crystal & symmetry & case & method & remark & result \\
\hline
SiMeCl3 adsorbed on amorphous Al2O3 with 7.2 OH per nm² & - & coverage 0.90 per nm², reacted: split into SiCH3Cl2 (on O) and Cl (unbound), 1 Si-Cl bond opened & HSE06-D3//r2SCAN+rVV10 & not checked against measurements; one small patch, and a learned potential made the glass; the surface is metastable, as it has a lower form; other products may be lower & reactive adsorption energy E$_{ads}$ vs. gas-phase adsorbate (more negative = stronger binding) -2.00 eV \\
beta-Si3N4 & P63/m & P on Si's site, net spin 1 μB at charge -2 and 0 μB at charge -3 & HISS & it has rearranged away from the named sites; one charge is never the lowest (negative U) & ΔQ in the one-dimensional configuration coordinate diagram (-2/-3) 2.19 amu^½ Å; maximum atomic displacement between charge states -2 and -3 0.27 Å \\
α-cristobalite SiO$_{2}$(101) with a single-silanol density of 4.9 nm⁻² & - & band of the Hf-O stretch of OH bonded to Hf (the 3rd highest in wavenumber of 3 such; 2 modes per cell) at the reacting site before the step Hf-O-H* + SiCl4 → Hf-O-SiCl3* + HCl (earlier: HfCl4 binds at O-H and loses Cl as HCl, then H2O replaces the grafted group's Cl with OH, releasing HCl (three times)), simulation cell of 1.6 nm² & rev-vdW-DF2 & such values missed their lab check in r2SCAN+rVV10 & intensity-weighted harmonic frequency ΣI_iω_i/ΣI_i 531 cm⁻¹ \\
baddeleyite-type HfO$_{2}$ & - & V$_\text{O}$-H$_\text{i}$ pair, charge -1, at a 4-fold site of O, C1 symmetry, local vibrational mode: the highest of 3 & HSE06 at r2SCAN's lattice & - & harmonic vibrational frequency 1470 cm⁻¹ \\
ionization of [Ga(C$_{2}$H$_{3}$O$_{2}$)(H$_{2}$O)$_{5}$]²⁺ in water to H⁺ and the conjugate base [Ga(C$_{2}$H$_{3}$O$_{2}$)(OH)(H$_{2}$O)$_{4}$]⁺ & - & ligand, in any protonation state: acetate & PBE0-D3(BJ)/SMD//B3LYP-D4 with no outer waters and a literature proton hydration energy & the same calculation in ωB97M-V/SMD missed its lab check; the method's mean absolute error on like measurements is 4.1 log units & ionisation constant pKa at 25 °C 0.8 \\
clean (111) surface of copper & - & tetrakis(dimethylamido)hafnium adsorbed on a full inhibitor layer of butanethiol (bound by BuSH → C4H9S* + ½ H2; 6.1 per nm²), surface cell area 1.48 nm², p = 10 Pa & transition-state theory on rev-vdW-DF2//r2SCAN+rVV10 & not checked against measurements; with estimated vibrations & log10 of the equilibrium fractional coverage by the intact molecule at 250 °C, ignoring reactions -11.8 \\
wurtzite-phase Al$_{0.75}$Sc$_{0.25}$N in which phosphorus occupies 8.33% of the anion positions & - & zero stress, single Al$_{36}$Sc$_{12}$P$_{4}$N$_{44}$ SQS, homogeneous polarization switching via the nonpolar h-BN-like phase & r2SCAN & not checked against measurements & ΔE$_{sw}$ (switching barrier) 225.4 meV per formula unit; ΔE between final and initial polarization states, E$_{final}$ − E$_{initial}$, with dopants kept on their original sites 35.5 meV per formula unit; spontaneous polarisation along c, taken as half the switched charge 105.4 μC/cm2 \\
monoclinic P21/c HfO$_{2}$ with 12.5% cation-site Sm doping and 3.12% of O sites vacant for charge compensation & - & no applied stress, one SQS realization with cell contents Hf$_{28}$Sm$_{4}$O$_{62}$ & HSE06 & - & ε$_{r}$^S (static, mean) 17.3; ε$_{min}$^S (static, smallest principal value) 15.1; intermediate principal static dielectric constant (strain-clamped) 17.6; highest principal static relative permittivity at constant strain 19.2 \\
hydroxylated anatase TiO$_{2}$(001) slab with 4.7 terminally bound OH per nm² of surface & - & C atom (in C6H19N2Si, which has no bond to the surface; bonded to 3 H and Si; C-Si 1.86 Å) of reacted SiMe2(NMe2)2 (turned into C6H19N2Si (with H from the slab, with no bond to the surface)), surface concentration Γ = 0.78 nm⁻² & r2SCAN on r2SCAN+rVV10 geometries & the real surface's full reconstruction is left out; other products may be lower & ground-state Bader charge of C -0.68 e; final-state partial charge on C from Bader analysis, including the charge of the core hole -1.38 e; increase in the adsorbate's Bader electron population with the core hole (an overestimate of the charge transfer) 0.06 \\
single Ir adatom on a clean WC(0001) slab terminated by W & - & - & RPBE & the same calculation in r2SCAN+rVV10 missed its lab check on barriers & lowest-barrier direction's hop activation energy 0.779 eV \\
gaseous SnMe3 & - & name: trimethyltin & binary-encounter-Bethe (BEB) theory on Hartree-Fock orbitals with an ωB97M-V threshold & not checked against measurements & peak electron-impact TICS 13.4 Å²; E(σ$_{max}$) for electron-impact ionization 65 eV \\
Ge in place of one Zr atom 1.1 Å below the Si-terminated ZrSi2(021) surface & - & axes c < a < b, Ge relaxes off the site & BEEF-vdW on rescaled rev-vdW-DF2 geometries & the same calculation in rev-vdW-DF2 missed its lab check on pure metals; metastable, as a structure with a displaced host atom lies lower & substitution energy of Ge for Zr relative to bulk Ge and bulk Zr 3.39 eV \\